Calculated properties

high-pressure clinoenstatite (magnesium metasilicate), O self-interstitial by r2SCAN with HSE06 band edges → no. of unpaired e⁻ (charge +1) 1, no. of unpaired e⁻ (charge 0) 0.00, no. of unpaired e⁻ (charge -1) 1, no. of unpaired e⁻ (charge -2) 0.00
Ba2GeSb4S10 (P42/mbc), Sn on Sb's site, site 8h at 0.13 0.41 0 by r2SCAN+rVV10 with HSE06 band edges (remark: further charges may be stable) → no. of unpaired e⁻ (charge 0) 1, no. of unpaired e⁻ (charge -1) 0.00
ordered Hf0.5Zr0.5O2 (Cmmm), Hf vacancy by r2SCAN with HSE06 band edges → no. of unpaired e⁻ (charge +1) 1, no. of unpaired e⁻ (charge 0) 2, no. of unpaired e⁻ (charge -1) 1, no. of unpaired e⁻ (charge -2) 0.00, no. of unpaired e⁻ (charge -4) 0.00
Be3ZnSe4 (P-43m), Se on the Zn site by r2SCAN with HSE06 band edges (remark: further charges may be stable) → no. of unpaired e⁻ (charge +2) 0.00, no. of unpaired e⁻ (charge +1) 1, no. of unpaired e⁻ (charge 0) 0.00, no. of unpaired e⁻ (charge -2) 0.00
Ga2ZnGeN4 (I-42m), Zn vacancy by r2SCAN with HSE06 band edges → no. of unpaired e⁻ (charge -1) 1, no. of unpaired e⁻ (charge -2) 0.00
YSeO3F (P21/m), F self-interstitial by r2SCAN with HSE06 band edges → no. of unpaired e⁻ (charge +1) 0.00, no. of unpaired e⁻ (charge 0) 1, no. of unpaired e⁻ (charge -1) 0.00
BiMgSr2Sb (Cmc21), Bi vacancy by r2SCAN+rVV10 with HSE06 band edges → no. of unpaired e⁻ (charge +2) 1, no. of unpaired e⁻ (charge +1) 0.00, no. of unpaired e⁻ (charge 0) 1
ordered Hg0.5Zn0.5Te (P-4m2), Te on the Hg site by r2SCAN+rVV10 with HSE06 band edges → no. of unpaired e⁻ (charge +2) 0.00, no. of unpaired e⁻ (charge +1) 1, no. of unpaired e⁻ (charge 0) 0.00